PBEsol gives Pb₂LiCuS₂F₂ (P4̄m2) an average volume per atom of 16.7 Å3/atom.